Relaxed structures from a DFT study of interstitial C near the interface of Al2O3 on 4H-SiC(0001)

They can include metastable forms and reference structures, such as a clean host or a free molecule. Learned potentials proposed many of the starting structures, and made any amorphous part.

A periodic cell (Al50C76H4O81Si75, charge -1, net moment 1 μB), relaxed in r2SCAN:
286
Lattice="11.0974 0 0 -0.4268 11.0892 0 0.2194 0.2714 24.2736" pbc="T T T"
C 8.161 0.787 0.118
C 4.265 4.412 0.148
C 5.579 9.618 0.134
C 10.307 3.073 0.223
C 7.298 3.731 0.214
C 6.482 6.635 0.193
C 3.42 7.489 0.206
C 0.43 8.19 0.208
C 8.679 8.902 0.224
C 2.551 10.476 0.189
C 0.031 0.089 0.283
C 5.158 1.499 0.303
C 2.191 2.331 0.366
C 1.28 5.225 0.377
C 9.447 5.965 0.427
Si 4.735 6.16 0.721
Si 6.898 8.383 0.743
Si 6.467 0.245 0.797
Si 8.589 2.508 0.796
Si 5.589 3.251 0.839
Si 3.871 9.226 0.774
Si 0.438 1.834 0.888
Si 7.716 5.436 0.904
Si 1.706 7.004 0.861
Si 0.851 9.895 0.865
Si 8.978 10.669 0.857
Si 3.467 1.058 0.955
Si 2.628 4.048 1.004
Si 9.902 7.687 0.988
Si 10.694 4.731 1.058
C 4.744 6.211 2.636
C 6.903 8.412 2.646
C 3.774 9.286 2.586
C 6.448 0.272 2.719
C 8.583 2.506 2.728
C 5.589 3.252 2.744
C 3.44 1.07 2.801
C 0.468 1.805 2.78
C 7.727 5.453 2.794
C 1.753 6.966 2.768
C 9.873 7.696 2.838
C 0.871 9.932 2.756
C 8.983 10.649 2.757
C 2.614 4.043 2.851
C 10.71 4.735 2.886
Si 5.078 8.03 3.119
Si 1.732 0.556 3.407
Si 9.846 1.282 3.395
Si 6.874 1.999 3.364
Si 3.893 2.79 3.426
Si 8.99 4.217 3.437
Si 6.009 4.986 3.381
Si 3.083 5.796 3.426
Si 8.146 7.189 3.404
Si 2.17 8.701 3.38
Si 10.271 9.436 3.412
Si 7.263 10.107 3.386
Si 4.31 10.898 3.378
Si 0.909 3.512 3.462
Si 0.066 6.473 3.459
C 4.766 8.313 4.786
C 1.729 0.562 5.304
C 9.857 1.275 5.3
C 6.887 1.959 5.277
C 3.887 2.794 5.315
C 0.915 3.501 5.341
C 9.024 4.206 5.325
C 6.064 4.868 5.289
C 3.09 5.745 5.332
C 0.106 6.447 5.337
C 8.268 7.147 5.304
C 2.066 8.729 5.287
C 10.257 9.43 5.306
C 7.287 10.093 5.301
C 4.258 11 5.279
C 5.561 7.553 5.654
Si 3.748 9.3 5.835
Si 6.427 0.244 5.905
Si 3.429 1.091 5.925
Si 0.464 1.777 5.937
Si 8.573 2.488 5.929
Si 5.623 3.188 5.921
Si 2.622 4.016 5.946
Si 10.732 4.728 5.948
Si 7.751 5.442 5.925
Si 1.801 6.978 5.938
Si 9.927 7.68 5.932
Si 0.842 9.935 5.933
Si 8.985 10.641 5.928
Si 7.073 8.371 6.047
Si 4.806 6.012 6.057
C 6.447 0.261 7.802
C 3.46 1.032 7.817
C 0.48 1.763 7.828
C 8.576 2.493 7.825
C 5.617 3.225 7.824
C 2.622 3.979 7.841
C 10.729 4.72 7.837
C 7.75 5.459 7.819
C 1.78 6.937 7.831
C 9.895 7.689 7.823
C 3.907 9.144 7.764
C 0.907 9.897 7.825
C 9.016 10.641 7.824
C 4.761 6.131 7.926
C 6.95 8.412 7.916
Si 8.142 0.762 8.446
Si 5.182 1.503 8.433
Si 10.287 2.986 8.446
Si 3.489 7.418 8.446
Si 2.622 10.389 8.44
Si 10.728 11.123 8.449
Si 2.19 2.257 8.459
Si 7.317 3.748 8.465
Si 4.33 4.431 8.503
Si 1.345 5.21 8.464
Si 9.455 5.97 8.456
Si 6.483 6.671 8.501
Si 0.498 8.162 8.46
Si 8.627 8.918 8.502
Si 5.615 9.625 8.451
C 8.124 0.757 10.349
C 5.185 1.521 10.311
C 10.276 2.971 10.334
C 9.47 5.985 10.335
C 10.736 11.104 10.336
C 2.2 2.257 10.374
C 7.327 3.773 10.389
C 4.332 4.441 10.39
C 1.344 5.188 10.374
C 6.485 6.669 10.39
C 3.473 7.422 10.359
C 0.502 8.146 10.362
C 8.607 8.922 10.372
C 5.594 9.622 10.374
C 2.623 10.399 10.356
Si 0.479 1.746 10.919
Si 8.558 2.48 10.909
Si 5.63 3.232 10.949
Si 9.01 10.643 10.934
Si 6.41 0.263 10.989
Si 3.495 1.041 10.965
Si 2.625 3.976 10.974
Si 10.707 4.713 10.953
Si 4.771 6.189 10.968
Si 1.77 6.902 10.973
Si 9.882 7.703 10.993
Si 6.891 8.398 11.02
Si 3.887 9.14 10.967
Si 0.919 9.868 10.957
Si 7.806 5.511 11.059
H 0.501 1.704 12.395
O 10.617 4.667 12.539
H 4.714 6.175 12.462
O 6.183 0.309 12.621
O 3.636 1.134 12.647
O 8.432 2.429 12.574
O 5.617 3.171 12.623
O 1.848 6.859 12.643
O 6.927 8.263 12.623
O 3.746 9.235 12.626
O 0.896 9.685 12.609
O 9.079 10.738 12.569
O 2.759 3.995 12.658
O 8.052 5.658 12.699
O 9.773 7.878 12.653
Al 4.252 10.813 13.484
Al 4.002 2.891 13.58
Al 8.142 7.427 13.581
Al 9.348 4.157 13.653
Al 2.02 8.493 13.678
Al 10.176 9.451 13.706
Al 9.567 1.073 13.755
Al 6.913 2.374 13.773
Al 2.556 5.438 13.929
O 10.318 2.654 14.137
O 10.494 11.15 14.416
O 7.964 1.039 14.62
O 7.741 3.779 14.611
O 8.709 8.919 14.632
O 2.722 10.159 14.611
O 5.135 1.948 14.655
O 3.938 4.407 14.736
O 2.882 7.103 14.739
O 0.479 8.772 14.787
O 2.045 1.719 14.871
Al 1.109 11.086 14.869
Al 0.704 2.836 15.044
O 1.267 4.582 14.967
O 9.762 5.267 15.051
O 5.161 10.451 15.141
O 7.615 6.834 15.249
Al 7.935 5.152 15.739
Al 6.68 11.189 15.784
Al 0.136 5.522 15.979
Al 3.831 9.626 16.077
Al 8.139 8.399 16.231
Al 4.734 1.4 16.266
Al 4.439 4.421 16.422
Al 2.844 7.183 16.496
O 10.956 2.421 16.622
O 0.981 6.912 16.642
Al 0.372 8.638 16.614
O 0.592 10.704 16.612
O 6.229 4.404 16.762
O 4.534 8.011 16.83
O 6.394 1.393 16.901
O 2.321 8.905 16.87
O 7.365 10.027 16.901
O 3.474 11.135 17.032
O 4.05 2.803 17.146
O 9.697 8.47 17.156
O 8.884 5.09 17.319
O 3.251 5.555 17.273
Al 0.227 0.973 17.547
O 0.338 4.729 17.634
Al 6.837 2.963 17.696
Al 10.027 3.596 17.739
O 7.279 7.46 17.722
Al 1.916 10.477 17.859
O 8.519 2.647 18.069
Al 5.616 7.789 18.226
O 1.839 1.142 18.354
Al 1.867 5.2 18.413
Al 8.639 6.502 18.364
O 9.645 11.252 18.518
Al 3.27 2.15 18.59
O 0.577 9.08 18.597
Al 7.112 10.328 18.683
O 5.528 9.506 18.876
Al 9.897 9.101 18.983
O 10.616 2.644 19.215
O 2.365 3.591 19.205
Al 9.136 1.484 19.385
O 6.151 3.475 19.357
O 9.824 7.254 19.425
O 2.649 10.072 19.387
O 7.361 0.831 19.538
O 4.594 1.208 19.468
O 5.347 6.473 19.529
O 8.175 9.305 19.598
O 1.677 6.46 19.684
Al 4.29 10.485 19.669
O 8.124 5.523 19.76
Al 1.773 8.425 19.811
Al 6.462 5.133 19.948
Al 0.987 2.87 20.1
Al 5.903 2.065 20.456
O 3.411 8.174 20.519
Al 9.423 6.288 20.922
O 10.207 9.753 20.885
O 1.486 1.395 21.009
Al 4.399 6.927 21.092
O 9.6 1.202 21.182
O 0.654 4.2 21.181
Al 1.491 5.823 21.434
Al 8.541 9.202 21.393
O 4.525 10.345 21.429
Al 11.131 0.296 21.476
O 1.356 9.025 21.503
O 4.394 2.577 21.583
O 3.401 5.484 21.588
O 11.002 6.83 21.742
O 8.285 7.415 21.7
O 7.185 2.348 21.79
O 6.442 5.156 21.778
O 5.737 7.901 21.839
O 7.295 10.379 21.942
O 9.233 4.694 22.013
Al 3.016 9.35 21.992
Al 2.944 1.477 22.093
Al 8.26 0.962 22.382
Al 7.642 3.964 22.527
Al 5.781 9.62 22.457
Al 3.911 4.074 22.609
Al 6.888 6.798 22.553
Al 0.014 8.485 22.556
Al 10.829 4.211 22.741
O 2.671 10.982 22.94
O 3.482 7.99 23.03
O 0.335 0.418 23.13
O 9.409 9.162 23.082
O 2.565 2.837 23.158
O 1.22 5.26 23.218
H 5.358 1.758 23.482
H 9.714 6.282 23.613

A periodic cell (Al50C76H4O81Si75, charge -1, net moment 1 μB), relaxed in r2SCAN:
286
Lattice="11.0974 0 0 -0.4268 11.0892 0 0.2194 0.2714 24.2736" pbc="T T T"
C 8.161 0.787 0.118
C 4.265 4.412 0.148
C 5.579 9.618 0.134
C 10.307 3.073 0.223
C 7.298 3.731 0.214
C 6.483 6.635 0.193
C 3.42 7.489 0.205
C 0.43 8.19 0.208
C 8.679 8.902 0.224
C 2.551 10.476 0.188
C 0.031 0.09 0.283
C 5.158 1.499 0.303
C 2.191 2.331 0.366
C 1.28 5.225 0.377
C 9.447 5.966 0.427
Si 4.735 6.16 0.72
Si 6.898 8.383 0.743
Si 6.467 0.245 0.797
Si 8.589 2.508 0.796
Si 5.59 3.251 0.838
Si 3.871 9.226 0.773
Si 0.438 1.834 0.888
Si 7.716 5.436 0.904
Si 1.706 7.004 0.86
Si 0.851 9.895 0.865
Si 8.978 10.669 0.857
Si 3.467 1.058 0.955
Si 2.628 4.048 1.004
Si 9.902 7.687 0.988
Si 10.694 4.731 1.058
C 4.744 6.21 2.635
C 6.903 8.412 2.646
C 3.774 9.286 2.585
C 6.448 0.272 2.719
C 8.583 2.506 2.728
C 5.589 3.252 2.744
C 3.44 1.07 2.801
C 0.468 1.805 2.78
C 7.727 5.452 2.793
C 1.753 6.966 2.768
C 9.874 7.695 2.838
C 0.871 9.932 2.756
C 8.983 10.649 2.757
C 2.614 4.043 2.851
C 10.71 4.735 2.886
Si 5.078 8.03 3.119
Si 1.732 0.556 3.407
Si 9.846 1.282 3.394
Si 6.874 1.999 3.364
Si 3.893 2.789 3.426
Si 8.99 4.217 3.437
Si 6.009 4.986 3.381
Si 3.083 5.796 3.425
Si 8.146 7.189 3.404
Si 2.17 8.701 3.379
Si 10.271 9.436 3.412
Si 7.264 10.107 3.385
Si 4.31 10.898 3.378
Si 0.909 3.512 3.462
Si 0.067 6.473 3.459
C 4.766 8.313 4.786
C 1.729 0.562 5.304
C 9.857 1.275 5.3
C 6.887 1.959 5.277
C 3.887 2.794 5.315
C 0.915 3.501 5.341
C 9.024 4.206 5.325
C 6.064 4.868 5.289
C 3.091 5.745 5.332
C 0.106 6.447 5.337
C 8.268 7.147 5.303
C 2.066 8.729 5.287
C 10.258 9.43 5.306
C 7.287 10.093 5.301
C 4.259 11 5.279
C 5.561 7.553 5.654
Si 3.749 9.3 5.835
Si 6.427 0.244 5.905
Si 3.43 1.091 5.925
Si 0.464 1.777 5.937
Si 8.574 2.487 5.929
Si 5.624 3.187 5.921
Si 2.622 4.016 5.946
Si 10.732 4.727 5.947
Si 7.751 5.442 5.925
Si 1.801 6.977 5.938
Si 9.927 7.68 5.932
Si 0.842 9.935 5.933
Si 8.986 10.641 5.928
Si 7.073 8.371 6.047
Si 4.806 6.012 6.057
C 6.447 0.261 7.802
C 3.46 1.032 7.816
C 0.48 1.763 7.828
C 8.576 2.493 7.825
C 5.617 3.225 7.824
C 2.622 3.978 7.841
C 10.729 4.72 7.836
C 7.75 5.459 7.819
C 1.78 6.937 7.831
C 9.895 7.689 7.823
C 3.907 9.144 7.764
C 0.907 9.897 7.825
C 9.016 10.641 7.824
C 4.761 6.13 7.926
C 6.95 8.411 7.916
Si 8.142 0.762 8.446
Si 5.182 1.503 8.433
Si 10.287 2.986 8.446
Si 3.489 7.418 8.446
Si 2.623 10.389 8.439
Si 10.728 11.123 8.448
Si 2.19 2.256 8.459
Si 7.317 3.748 8.465
Si 4.33 4.431 8.503
Si 1.345 5.21 8.464
Si 9.455 5.97 8.456
Si 6.484 6.671 8.502
Si 0.498 8.162 8.46
Si 8.628 8.918 8.502
Si 5.615 9.625 8.451
C 8.124 0.757 10.349
C 5.185 1.521 10.311
C 10.276 2.971 10.333
C 9.47 5.985 10.335
C 10.736 11.104 10.336
C 2.2 2.257 10.374
C 7.327 3.772 10.389
C 4.332 4.441 10.39
C 1.344 5.188 10.374
C 6.485 6.669 10.39
C 3.474 7.422 10.359
C 0.502 8.146 10.362
C 8.607 8.922 10.372
C 5.594 9.622 10.374
C 2.624 10.399 10.356
Si 0.479 1.746 10.919
Si 8.558 2.48 10.909
Si 5.63 3.232 10.949
Si 9.01 10.643 10.934
Si 6.41 0.262 10.989
Si 3.495 1.041 10.965
Si 2.625 3.975 10.974
Si 10.707 4.713 10.952
Si 4.771 6.189 10.968
Si 1.771 6.902 10.973
Si 9.883 7.703 10.994
Si 6.891 8.398 11.02
Si 3.887 9.14 10.967
Si 0.919 9.868 10.957
Si 7.806 5.51 11.059
H 0.502 1.704 12.395
O 10.618 4.667 12.539
H 4.714 6.174 12.463
O 6.182 0.309 12.621
O 3.635 1.134 12.647
O 8.432 2.428 12.574
O 5.617 3.171 12.623
O 1.848 6.859 12.643
O 6.928 8.262 12.623
O 3.746 9.235 12.626
O 0.896 9.685 12.608
O 9.079 10.738 12.569
O 2.758 3.995 12.658
O 8.053 5.656 12.699
O 9.774 7.877 12.653
Al 4.252 10.813 13.485
Al 4.001 2.89 13.581
Al 8.143 7.428 13.581
Al 9.348 4.159 13.652
Al 2.02 8.494 13.678
Al 10.177 9.451 13.706
Al 9.567 1.074 13.755
Al 6.913 2.374 13.773
Al 2.556 5.438 13.929
O 10.317 2.655 14.137
O 10.495 11.151 14.415
O 7.964 1.039 14.62
O 7.741 3.779 14.612
O 8.71 8.92 14.632
O 2.722 10.16 14.611
O 5.133 1.945 14.655
O 3.938 4.407 14.736
O 2.882 7.103 14.739
O 0.479 8.772 14.787
O 2.046 1.72 14.87
Al 1.11 11.088 14.869
Al 0.704 2.837 15.044
O 1.267 4.582 14.967
O 9.761 5.269 15.051
O 5.161 10.449 15.14
O 7.614 6.835 15.249
Al 7.934 5.152 15.739
Al 6.68 11.189 15.784
Al 0.136 5.523 15.979
Al 3.831 9.626 16.077
Al 8.139 8.4 16.231
Al 4.733 1.401 16.267
Al 4.439 4.421 16.422
Al 2.844 7.183 16.496
O 10.956 2.421 16.622
O 0.981 6.912 16.642
Al 0.372 8.638 16.614
O 0.593 10.704 16.611
O 6.229 4.404 16.762
O 4.534 8.011 16.831
O 6.394 1.393 16.9
O 2.322 8.905 16.869
O 7.365 10.027 16.901
O 3.475 11.135 17.033
O 4.05 2.803 17.146
O 9.698 8.471 17.156
O 8.884 5.09 17.319
O 3.251 5.555 17.273
Al 0.227 0.973 17.547
O 0.338 4.73 17.634
Al 6.838 2.963 17.696
Al 10.027 3.596 17.739
O 7.279 7.46 17.722
Al 1.916 10.477 17.859
O 8.519 2.648 18.068
Al 5.617 7.789 18.226
O 1.839 1.142 18.354
Al 1.867 5.201 18.413
Al 8.639 6.502 18.364
O 9.645 11.253 18.517
Al 3.269 2.151 18.59
O 0.577 9.081 18.597
Al 7.112 10.329 18.683
O 5.528 9.507 18.877
Al 9.898 9.101 18.983
O 10.615 2.645 19.215
O 2.365 3.591 19.205
Al 9.136 1.485 19.384
O 6.152 3.475 19.356
O 9.824 7.254 19.425
O 2.649 10.073 19.388
O 7.361 0.832 19.538
O 4.594 1.208 19.468
O 5.347 6.473 19.529
O 8.176 9.306 19.598
O 1.677 6.461 19.684
Al 4.29 10.485 19.669
O 8.125 5.523 19.76
Al 1.773 8.425 19.81
Al 6.462 5.133 19.947
Al 0.987 2.87 20.099
Al 5.904 2.065 20.456
O 3.412 8.174 20.518
Al 9.424 6.288 20.922
O 10.208 9.753 20.886
O 1.486 1.396 21.009
Al 4.399 6.927 21.092
O 9.6 1.202 21.181
O 0.654 4.201 21.181
Al 1.491 5.823 21.434
Al 8.541 9.202 21.393
O 4.525 10.346 21.429
Al 11.131 0.296 21.476
O 1.356 9.023 21.503
O 4.394 2.577 21.583
O 3.401 5.484 21.588
O 11.002 6.83 21.742
O 8.285 7.415 21.7
O 7.184 2.348 21.79
O 6.443 5.156 21.777
O 5.737 7.901 21.84
O 7.295 10.379 21.942
O 9.233 4.693 22.013
Al 3.016 9.35 21.991
Al 2.944 1.477 22.092
Al 8.261 0.962 22.381
Al 7.642 3.964 22.527
Al 5.782 9.62 22.457
Al 3.91 4.074 22.609
Al 6.888 6.798 22.552
Al 0.013 8.485 22.555
Al 10.829 4.21 22.741
O 2.67 10.982 22.939
O 3.482 7.99 23.029
O 0.333 0.418 23.13
O 9.409 9.162 23.082
O 2.566 2.836 23.158
O 1.221 5.26 23.218
H 5.358 1.758 23.482
H 9.714 6.283 23.613

A periodic cell (Al50C76H4O81Si75, charge -1, net moment 1 μB), relaxed in r2SCAN:
286
Lattice="11.0974 0 0 -0.4268 11.0892 0 0.2194 0.2714 24.2736" pbc="T T T"
C 6.567 6.685 0.04
C 8.168 0.791 0.129
C 3.417 7.486 0.129
C 10.314 3.069 0.23
C 7.297 3.743 0.226
C 0.436 8.184 0.22
C 5.579 9.619 0.163
C 0.055 0.08 0.295
C 5.172 1.509 0.325
Si 4.749 6.131 0.307
C 8.678 8.906 0.262
C 2.582 10.446 0.283
C 2.203 2.323 0.373
C 1.29 5.216 0.377
C 9.448 5.961 0.444
Si 6.471 0.255 0.812
Si 8.587 2.52 0.806
Si 6.879 8.378 0.759
Si 0.453 1.833 0.894
Si 5.58 3.296 0.85
Si 7.684 5.454 0.908
Si 1.72 6.987 0.859
Si 3.927 9.159 0.872
Si 0.867 9.877 0.891
Si 8.994 10.674 0.856
Si 3.488 1.058 0.975
Si 2.673 4.062 0.964
Si 9.903 7.68 1
Si 10.7 4.73 1.063
C 5.043 5.773 1.957
C 6.465 0.267 2.734
C 8.59 2.509 2.743
C 6.881 8.406 2.716
C 3.457 1.049 2.827
C 0.485 1.792 2.788
C 5.592 3.209 2.784
C 2.641 4.033 2.843
C 7.743 5.465 2.812
C 1.745 6.954 2.779
C 3.881 9.189 2.764
C 0.907 9.909 2.787
C 9.017 10.653 2.76
C 10.722 4.726 2.895
C 9.865 7.696 2.856
C 4.688 6.29 3.24
Si 1.75 0.543 3.423
Si 9.86 1.292 3.403
Si 6.879 1.998 3.384
Si 8.993 4.229 3.447
Si 6.013 4.968 3.389
Si 8.14 7.181 3.429
Si 2.187 8.672 3.422
Si 10.292 9.426 3.426
Si 7.31 10.133 3.379
Si 4.329 10.899 3.406
Si 3.916 2.777 3.455
Si 0.924 3.503 3.461
Si 2.986 5.753 3.548
Si 0.05 6.47 3.465
Si 5.178 8.007 3.492
C 1.757 0.541 5.319
C 9.87 1.285 5.309
C 6.886 2.001 5.3
C 3.899 2.768 5.346
C 0.914 3.493 5.347
C 9.015 4.226 5.339
C 8.146 7.195 5.331
C 2.19 8.671 5.328
C 10.296 9.425 5.32
C 7.312 10.143 5.293
C 4.318 10.896 5.309
C 6.059 4.939 5.357
C 2.997 5.717 5.418
C 0.05 6.463 5.352
C 5.181 7.982 5.38
Si 6.458 0.285 5.925
Si 3.467 1.04 5.941
Si 0.478 1.769 5.947
Si 8.58 2.507 5.941
Si 4.766 6.199 5.932
Si 9.856 7.696 5.945
Si 0.908 9.904 5.946
Si 9.01 10.651 5.931
Si 5.624 3.249 5.955
Si 2.611 3.988 5.987
Si 10.722 4.728 5.957
Si 7.729 5.457 5.959
Si 1.747 6.956 5.995
Si 6.884 8.436 5.97
Si 3.891 9.182 5.973
C 6.444 0.283 7.821
C 3.463 1.034 7.833
C 0.481 1.769 7.838
C 8.574 2.51 7.837
C 5.611 3.249 7.848
C 10.723 4.73 7.847
C 7.747 5.481 7.846
C 4.753 6.214 7.845
C 9.867 7.702 7.83
C 0.908 9.9 7.838
C 9.007 10.652 7.823
C 2.616 3.986 7.867
C 1.753 6.953 7.874
C 6.88 8.431 7.856
C 3.882 9.176 7.864
Si 8.139 0.781 8.455
Si 5.176 1.528 8.452
Si 2.192 2.264 8.475
Si 10.285 2.996 8.454
Si 7.313 3.77 8.478
Si 4.332 4.487 8.468
Si 1.333 5.218 8.485
Si 9.445 5.982 8.47
Si 6.463 6.698 8.486
Si 3.47 7.441 8.483
Si 0.471 8.177 8.481
Si 8.582 8.927 8.47
Si 5.597 9.655 8.49
Si 2.606 10.409 8.482
Si 10.721 11.128 8.451
C 5.174 1.542 10.327
C 10.272 2.985 10.34
C 9.463 5.999 10.344
C 8.576 8.935 10.349
C 10.724 11.115 10.339
C 8.117 0.777 10.355
C 2.196 2.273 10.387
C 7.322 3.791 10.397
C 4.328 4.483 10.367
C 1.332 5.203 10.389
C 6.468 6.695 10.38
C 3.458 7.438 10.387
C 0.482 8.165 10.378
C 5.585 9.65 10.4
C 2.606 10.421 10.389
Si 0.471 1.758 10.926
Si 8.553 2.498 10.914
Si 5.62 3.261 10.945
Si 8.995 10.654 10.93
Si 6.404 0.29 11.005
Si 3.486 1.06 10.985
Si 2.624 3.999 10.97
Si 10.697 4.726 10.963
Si 4.764 6.212 10.98
Si 1.751 6.918 10.99
Si 9.86 7.72 10.989
Si 6.874 8.417 11.025
Si 3.875 9.16 10.986
Si 0.902 9.885 10.976
Si 7.792 5.532 11.057
H 0.492 1.708 12.402
O 10.603 4.673 12.547
H 4.725 6.183 12.473
O 6.181 0.35 12.639
O 8.429 2.441 12.577
O 5.603 3.197 12.62
O 9.751 7.899 12.645
O 6.912 8.279 12.626
O 3.747 9.254 12.642
O 0.879 9.698 12.624
O 9.069 10.744 12.565
O 3.629 1.153 12.665
O 2.766 4.018 12.654
O 8.028 5.683 12.696
O 1.827 6.873 12.657
Al 4.245 10.833 13.495
Al 4 2.911 13.585
Al 8.126 7.437 13.579
Al 9.341 4.153 13.658
Al 2.003 8.502 13.695
Al 10.166 9.458 13.707
Al 9.561 1.077 13.756
Al 6.901 2.374 13.766
Al 2.547 5.449 13.936
O 10.312 2.657 14.142
O 10.484 11.155 14.417
O 7.96 1.046 14.619
O 7.731 3.784 14.605
O 8.695 8.93 14.628
O 2.707 10.166 14.616
O 5.131 1.961 14.657
O 3.93 4.42 14.741
O 2.874 7.112 14.744
O 0.463 8.77 14.792
O 2.035 1.73 14.873
Al 1.1 11.101 14.871
O 1.258 4.59 14.967
O 9.753 5.279 15.04
Al 0.696 2.845 15.051
O 5.152 10.46 15.14
O 7.604 6.842 15.246
Al 7.927 5.159 15.729
Al 6.675 11.196 15.778
Al 0.123 5.529 15.979
Al 3.822 9.63 16.075
Al 8.133 8.409 16.226
Al 4.73 1.408 16.268
Al 4.435 4.429 16.426
Al 2.836 7.187 16.501
O 10.947 2.426 16.625
O 0.971 6.916 16.643
Al 0.365 8.644 16.616
O 0.587 10.714 16.61
O 6.226 4.41 16.763
O 4.531 8.015 16.82
O 6.393 1.397 16.897
O 2.316 8.909 16.875
O 7.36 10.035 16.894
O 3.465 11.14 17.024
O 4.044 2.811 17.142
O 9.691 8.484 17.146
O 8.886 5.089 17.299
O 3.245 5.559 17.277
Al 0.223 0.981 17.551
O 0.332 4.73 17.632
Al 6.837 2.965 17.692
Al 10.022 3.599 17.744
O 7.287 7.466 17.713
Al 1.909 10.488 17.857
O 8.517 2.651 18.076
Al 5.622 7.793 18.207
Al 8.652 6.505 18.341
O 1.836 1.154 18.354
Al 1.859 5.198 18.413
O 9.644 11.261 18.524
Al 3.274 2.154 18.59
O 0.567 9.097 18.59
Al 7.107 10.341 18.672
O 5.528 9.508 18.86
Al 9.888 9.106 18.974
O 10.613 2.647 19.225
O 2.362 3.589 19.209
O 4.619 1.199 19.413
Al 9.136 1.49 19.396
O 6.148 3.469 19.35
O 9.848 7.253 19.389
O 2.638 10.09 19.388
O 7.36 0.837 19.544
O 5.361 6.466 19.496
O 8.175 9.329 19.587
Al 4.287 10.486 19.645
O 8.153 5.509 19.728
O 1.656 6.464 19.672
Al 1.755 8.429 19.799
Al 6.487 5.127 19.917
Al 0.991 2.856 20.107
Al 5.908 2.041 20.437
O 3.4 8.173 20.479
Al 9.453 6.29 20.888
O 10.193 9.752 20.903
O 1.475 1.365 21.011
Al 4.389 6.916 21.03
O 9.592 1.198 21.202
O 0.657 4.194 21.184
Al 1.487 5.827 21.425
Al 8.527 9.228 21.387
O 4.515 10.359 21.408
Al 11.122 0.289 21.488
O 4.342 2.497 21.536
O 3.386 5.472 21.531
O 1.339 9.058 21.48
O 8.305 7.447 21.583
O 6.474 5.175 21.733
O 11.012 6.842 21.734
O 7.168 2.356 21.792
O 5.704 7.901 21.81
O 9.236 4.708 22.012
Al 3.001 9.379 21.955
O 7.268 10.384 21.955
Al 2.92 1.402 22.12
Al 8.238 0.972 22.393
Al 6.939 6.828 22.439
Al 3.841 3.993 22.503
Al 7.632 3.983 22.534
Al 5.751 9.616 22.468
Al 0.007 8.502 22.557
Al 10.828 4.216 22.746
O 3.408 8.054 22.995
O 2.73 10.938 23.015
O 0.388 0.349 23.138
O 2.517 2.773 23.149
O 9.371 9.131 23.104
O 1.23 5.259 23.215
H 5.363 1.775 23.504
H 9.713 6.284 23.629
C 4.475 4.608 24.22
